- Sc$_3$Al$_5$O$_{12}$ in Ia$\bar{3}$d: HSE06 calculated direct gap E$_g$^dir 5.87 eV